Ca3La3Ni4 (space group Amm2); DFT (r2SCAN); avg. Bader vol. (Ca) 17.4 Å³; avg. Bader vol. (La) 27.3 Å³; avg. Bader vol. (Ni) 27.4 Å³